Calculations on an O atom (bonded to 3 In and 1 Zn; 3.66 Å from the defect) at interstitial H (charge -1; as a hydroxyl; nearest metals Ga at 2.4 Å, In at 2.6 Å, In at 2.8 Å, Ga at 2.8 Å and In at 2.8 Å) in reduced-density amorphous InGaZnO$_{4}$ (ρ = 5.53 g cm⁻³) with r²SCAN (remark: such values missed their lab check; a learned potential made the glass; the structure isn't a minimum in HSE06; metals trap two of the electrons, and in HSE06 such forms are almost never as stable as charge +1; includes a lasting rearrangement of the glass) yield a ¹⁷O quadrupolar coupling constant C_Q of 0.63 MHz and a η (EFG) of 0.32.

Calculations on a P$_{\mathrm{Si}}$-V$_{\mathrm{O}}$ pair in alpha-quartz silica (P3$_{2}$21) (charge +1, C1 symmetry) with r²SCAN yield a mean separation of the defect's phosphorus atom from 3 neighbouring oxygen atoms of 1.555 Å and a net spin magnetic moment of 0 μ_B.

With HSE06 on r2SCAN geometries, we obtain for an O atom (bonded to 2 Ga and 1 Zn; 3.20 Å from the defect) at interstitial H (charge +1; as a hydroxyl; nearest metals Ga at 2.3 Å, Ga at 2.4 Å, Zn at 2.4 Å, Ga at 2.7 Å and Ga at 2.8 Å) in amorphous oxide of Ga and Zn in the atomic ratio 5:1 (remark: such values missed their lab check; a learned potential made the glass) a ¹⁷O quadrupolar coupling constant C_Q of 5.77 MHz.

Calculations on the gas-phase dissociative ionization e⁻ + SeMe(iPr) → SeMe + iPr⁺ + 2 e⁻ with PBE0-D3(BJ)//ωB97X-D3(BJ) (remark: not checked against measurements) yield a thermodynamic threshold energy at 0 K of 9.80 eV.

With ωB97M-V//r2SCAN+rVV10, we obtain for the reaction SiCl4(g) + H* → SiCl3* + HCl(g) (exchange with a surface group; the two bonds swap partners) at a surface Si atom at a step's edge on hydrogen-covered silicon (001)-2×1 surface containing nonrebonded SB steps (4.73 nm² cell) (remark: not checked against measurements) an E$_{ads}$ before reaction (negative = bound) of -0.38 eV, a reaction energy after desorption of the gaseous product, relative to the separated reactants of 0.79 eV, an E$_{rxn}$ with the gaseous product still adsorbed, relative to the separated reactants of 0.58 eV and a desorption energy E$_{des}$ (gaseous product) of 0.21 eV.

Calculations on an O atom (bonded to 3 In; 3.31 Å from the defect) at an O vacancy holding two H (charge +2; as one H on metal and a hydroxyl; the missing O was bonded to 3 In; nearest metals In at 1.8 Å, In at 2.3 Å, In at 2.3 Å, In at 3.2 Å and In at 3.6 Å) in amorphous multicomponent oxide with In, Ga and Zn cations in a mole ratio of 10:1:1 with LAK on r2SCAN geometries (remark: such values missed their lab check; a learned potential made the glass) yield a ¹⁷O quadrupolar coupling constant C_Q of 4.27 MHz.

Calculations on the fourth transition state in the aqueous cleavage of the Si-O bond of Si(OH)F2-OH by acid hydrolysis with H3O⁺ (3 further explicit waters, etchant at 1 mol/L, associative path; at this point: Si-O breaks) with ωB97M-V/SMD//B3LYP-D4 yield a WBI of the Si–O bond to the leaving group of 0.11, a charge of the central Si in Knizia's intrinsic atomic orbital scheme of 2.06 e and an IAO atomic charge on the departing O atom of -0.77 e.

Calculations on interstitially incorporated Mg in H-containing amorphous SiBCN (8% H) (charge +2, Fermi level at mid-gap, mean over cells' lowest sites) with HSE06 on r2SCAN geometries (remark: not checked against measurements; the glass is a bond-switching model; the guest binds to a flaw of the glass in some cells; the glass settled further in some cells) yield a formation energy with μ_Mg set to the energy of an isolated Mg atom of -2.58 eV.

With r2SCAN with HSE06 band edges, we obtain for interstitial Ti in wurtzite AlN (P63mc) (remark: a lower state may be missing; less sure for a partly filled d or f shell; an unsure finite-size correction; the host's gap may be too narrow) a transition level (4+/3+) above E$_{v}$ of 1.04 eV, a transition level (4+/3+) below E$_{c}$ of 4.56 eV, a triple donor level (3+/2+) above E$_{v}$ of 2.33 eV and a triple donor level (3+/2+) below E$_{c}$ of 3.27 eV.

With RPBE//rev-vdW-DF2, we obtain for the reaction SiF* + H* → HF* + Si* on Si-terminated NbSi2(10-12) an activation energy relative to the separately adsorbed reactants of 2.28 eV.

With a collision-limit estimate on ωB97M(2)//PBE0-D3(BJ), we obtain for the gas-phase reaction ZrH → Zr + H (remark: not checked against measurements; spin-orbit coupling is treated only roughly; a ground state's spin is unsure) an upper-limit estimate of log10(k$_{∞}$ / s⁻¹) at T = 200 °C of -12.1, an upper-limit estimate of log10(k$_{∞}$ / s⁻¹) at T = 300 °C of -7.4 and an upper-limit estimate of log10(k$_{∞}$ / s⁻¹) at T = 400 °C of -4.1.

With PBEsol ΔSCF on r2SCAN geometries, we obtain for an O atom (bonded to 1 Al at 1.84 Å and 2 Hf at 2.02 to 2.15 Å; bonded to the added Al; 4.1 Å into the monoclinic HfO2(010) from the electrode's outer plane) at Al on Hf's site (3.3 Å into the monoclinic HfO2(010) from the electrode's outer plane) in a stack of monoclinic HfO2(010) between TiN(001) electrodes with 3.7 more O per nm² (remark: atoms' shifts narrowly missed their lab check; one small model of the interface; the shift's zero is unsure by a few tenths of an eV) an O 1s binding energy shift referenced to the average in defect-free monoclinic HfO$_{2}$(010) at 3–5.5 Å from the metal of -0.33 eV, an initial-state O 1s binding-energy shift with respect to the mean peak position 3–5.5 Å from the metal in monoclinic HfO$_{2}$(010) without the defect of -0.51 eV and an O 1s core-level shift due to final-state effects, taking as reference the mean line 3 to 5.5 Å from the metal in the defect-free monoclinic HfO$_{2}$(010) film of 0.18 eV.

Calculations on LiRhAl2 (Fm-3m) (r2SCAN structure) with r2SCAN + Boltzmann transport with a constant mean free path (remark: this method missed its lab check) yield a low-field ordinary Hall constant at 295 K (positive if hole-like) of 0.588 ×10⁻¹⁰ m³/C.

Calculations on In adatom on free-standing graphene with a hexavacancy (one six-membered ring missing) whose 6 rim atoms are replaced by N with rev-vdW-DF2 on r2SCAN+rVV10 geometries (remark: not checked against measurements; leaving the opening costs more) yield an activation energy for penetration of the sheet from the site where it lands of 0.30 eV.

Calculations on Cu3Al (Pmmn) (0.2 at.% excess Cu, with the a axis shorter than b) with RPBE + transition-state theory with r2SCAN vibrations (remark: the same calculation in r2SCAN missed its lab check on diffusion in compounds; leaves out a mechanism that could be faster; a lower path may exist) yield a diffusion activation energy Q in the b direction at 300 °C for net transport of entire formula units (not tracer diffusion) of 2.11 eV, a lg(D$_{∥b}$/(cm²/s)) for net, non-tracer transport of complete formula units, T = 100 °C of -26.9, a lg(D$_{∥b}$/(cm²/s)) for net, non-tracer transport of complete formula units, T = 300 °C of -17.5 and a lg(D$_{∥b}$/(cm²/s)) for net, non-tracer transport of complete formula units, T = 400 °C of -14.8.

With BEEF-vdW on rev-vdW-DF2 geometries, we obtain for an ordered monolayer of the phosphonic acid C12H27O3P (R-PO(OH)2 → RPO3H* + ½ H2, R = dodecyl) on bare Cu(111) surface (remark: this kind of calculation missed its lab check) a surface density that minimises the energy per adsorbed molecule (3.64, 4.55 and 5.21 compared) of 3.64 molecules/nm².

With PBEsol, we obtain for the band of the bend of SiH bonded to two Cl and Si (the higher in wavenumber of 2 such; one mode per cell) at the reacting site after the step SiH2Cl2(g) → SiHCl2* + H* (at the two atoms of one dimer (bare Si and bare Si)) on clean Si0.5Ge0.5(001)-2×1 (2.5 nm² cell) (remark: not checked against measurements; the product may have lower forms) an IR intensity per cell from the dynamic dipole normal to the surface of 1.5 km/mol.

Calculations on the reaction [C5H7N2]* + Ru(tmm)(CO)3 → [C5H7N2]Ru(tmm)(CO)2* + CO (Ru(tmm)(CO)3 = tricarbonyl(trimethylenemethane)ruthenium) at a full inhibitor layer of 1,3-dimethylimidazol-2-ylidene (bound by IMe → C5H7N2* + ½ H2; 3.8 per nm²) on bare Ru(0001) (1.57 nm² cell, gas at 10 Pa) with transition-state theory on r2SCAN+rVV10 (remark: not checked against measurements; from a constrained structure, not a true saddle; the final products' energy is unknown; with estimated vibrations) yield a log10 of the net turnover frequency in s⁻¹ at 150 °C, neglecting competing reactions of -48.9, a log10 of the net turnover frequency in s⁻¹ at 250 °C, neglecting competing reactions of -39.8 and a log10 of the net turnover frequency in s⁻¹ at 350 °C, neglecting competing reactions of -33.6.

With ωB97M-V//ωB97X-D3(BJ), we obtain for the gas-phase dissociative ionization e⁻ + WO(OMe) → WO⁺ + OCH3 + 2 e⁻ (remark: not checked against measurements) a thermodynamic threshold energy at 0 K of 12.35 eV.

Calculations on polar orthorhombic ZrO$_{2}$ with Ti substituting for 12.5% of the cations ((001) film at -2% biaxial strain, one quasi-random Zr28Ti4O64 cell) with LDA (remark: not checked against measurements) yield an a-axis length of 5.082 Å, a b lattice parameter of 4.872 Å and a lattice constant c of 5.068 Å.

Calculations on the aqueous cleavage of the Ge-Si bond of GeH(GeH3)(SiH3)-SiH3 (a cluster model of SiGe) by OH⁻ (3 further explicit waters, etchant at 1 mol/L, direct path with no adduct) with ωB97M-V/C-PCM//B3LYP-D4 (remark: this method missed its lab check; ωB97M-V's barriers for Ge and SiGe are far above those from measured etch rates) yield an activation free energy at 25 °C (largest rise from the reactants or any earlier minimum) of 123.7 kJ/mol and a log10(k$_{Eyring}$/s⁻¹) per bond at 25 °C with 1 mol/L etchant of -8.9.

Calculations on gaseous AlBrI (name: bromoiodoaluminium) with ωB97M-V//ωB97X-D3(BJ) yield a cation relaxation energy (E$_{relaxed}$ − E$_{neutral}$ geometry) of -0.90 eV and a ΔE$_{relax}$ (anion, neutral geometry → anion geometry) of -0.63 eV.

Calculations on the aqueous [Ru(NH$_{3}$)$_{4}$(OH)(H$_{2}$O)]²⁺ ion (octahedral, doublet) with B3LYP-D4/C-PCM with 12 explicit outer waters yield an average Ru–N(NH₃) bond distance of 2.115 Å, an average Ru–OH bond length of 1.996 Å, a mean Ru–O(aqua) distance of 2.125 Å, a number of solute–H···OH₂ hydrogen bonds to the outer waters of 8 and a number of H-bonds accepted by the solute from the outer waters of 2.

With r2SCAN+rVV10, we obtain for a Cl atom (in Cl2H3HfN2; bonded to Hf; accepting an H bond from N; one of 2 alike) of the adsorbed product of the step N-HfCl3* + N2H4 → N-HfCl2(NHNH2)* + HCl (earlier: HfCl4 binds at N-H and loses Cl as HCl) on (0001) face of beta-Si$_{3}$N$_{4}$ bearing 6.0 NH$_{2}$ and 6.0 NH species per square nanometre (coverage 0.67 per nm²) (remark: the product may have lower forms) a Cl–Hf bond length of 2.57 Å, a H···acceptor distance of the hydrogen bond accepted from N of 2.38 Å and a z coordinate relative to the highest non-hydrogen atom of the slab without adsorbate of 2.5 Å.

With r²SCAN, we obtain for diffusion of interstitial chlorine in copper dialuminide (I4/mcm) (at the highest saddle for diffusion in three dimensions, Cl next to 2 Al and 2 Cu, host Al displaced off the lattice sites) a d$_{min}$(Cl-Al) of 2.22 Å, a d$_{min}$(Cl-Cu) of 2.34 Å, a Cl–vacancy distance (vacancy on the nearest ideal Al site) of 1.43 Å and a jump length of Cl of 4.24 Å.

With LAK on r2SCAN geometries, we obtain for a Ga atom (bonded to 4 O; 3.23 Å from the defect) at interstitial H (charge +1; as a hydroxyl; nearest metals Ga at 2.3 Å, Zn at 2.6 Å, Ga at 2.9 Å, In at 3.1 Å and Ga at 3.2 Å) in amorphous multicomponent oxide with In, Ga and Zn cations in a mole ratio of 2:2:1 (remark: such values missed their lab check; a learned potential made the glass; includes a lasting rearrangement of the glass) a ⁷¹Ga C_Q of 22.6 MHz.

Calculations on a C atom (bonded to 2 C and N) of intact adsorbed aniline on OH-terminated amorphous HfO$_{2}$ (6.7 OH nm⁻²) (coverage 0.84 per nm²) with r2SCAN ΔSCF on r2SCAN+rVV10 geometries (remark: its lab check passed, but had no case like this; one small patch, and a learned potential made the glass) yield an E$_{B}$(C 1s) (adsorbate-free surface E$_{vac}$ = 0, calibrated to one experimental line) of 290.55 eV.

With PBEsol ΔSCF on r2SCAN+rVV10 geometries, we obtain for a Hf atom (in Cl3Hf; bonded to 3 Cl, and to 2 N and Ga of the surface) of the adsorbed product of the step HfCl4 → HfCl3* + Cl* on clean (10$\bar{1}$0) surface of GaN (coverage 1.01 per nm²) (remark: its lab check passed, but had no case like this; its calibration, in a metal, may not carry over; the product may have lower forms; less sure, as electrons probably drifted into a level that the hole pulls down; less sure for a transition metal in a compound) an E$_{B}$(Hf 4f7/2) (adsorbate-free surface E$_{vac}$ = 0, calibrated to one experimental line) of 21.73 eV.

Calculations on the reaction Ni(iPr-amd)2* → Ni(CH3CH(CH3)NC(CH3)NC(CH3)CH3)(iPr-amd)* + H* on Al/Ni-terminated NiAl(110) precovered with 21.9 Ni per nm² (1.64 nm² cell, iPr-amd: N,N'-diisopropylacetamidinate) with rev-vdW-DF2 (remark: the barrier may be far too high, as the path may not begin at the reactant's lowest pose; the surface itself rearranges) yield a TS C···H distance (bond cleavage) of 1.65 Å, a transition-state imaginary-mode wavenumber with immobile slab atoms, sign dropped of 836 cm-1, a q$_{Bader}$(ads) at the TS of -0.25 e and a ZPE correction to E$_{a}$,fwd of -0.15 eV.

Calculations on D019 Mg$_{3}$Cd (r2SCAN structure) with r²SCAN yield a ballistic conductance per unit area across the (0001) plane of 0.480 ×10¹⁵ S/m², a ballistic conductance per unit area across the (10$\bar{1}$0) plane of 0.523 ×10¹⁵ S/m², a ballistic conductance per unit area across the (11$\bar{2}$0) plane of 0.540 ×10¹⁵ S/m² and a ballistic conductance per unit area across the (10$\bar{1}$1) plane of 0.528 ×10¹⁵ S/m².

With scalar-relativistic LDA, we obtain for a free pair of neutral sodium and silver atoms (lowest electronic state found, relative to the separate atoms) (remark: not checked against measurements) an interatomic potential at 1.1 Å of 55.79 eV, an interatomic potential at 1.2 Å of 34.92 eV, an interatomic potential at 1.3 Å of 21.76 eV, an interatomic potential at 1.4 Å of 13.45 eV, an interatomic potential at 1.5 Å of 8.145 eV and an interatomic potential at 1.6 Å of 4.709 eV.

With a collision-limit estimate on r2SCAN-D4//PBE0-D3(BJ), we obtain for the gas-phase reaction SnI → Sn + I (remark: not checked against measurements; spin-orbit coupling is treated only roughly) an upper-limit estimate of log10(k$_{∞}$ / s⁻¹) at T = 200 °C of -14.9, an upper-limit estimate of log10(k$_{∞}$ / s⁻¹) at T = 300 °C of -9.9 and an upper-limit estimate of log10(k$_{∞}$ / s⁻¹) at T = 400 °C of -6.4.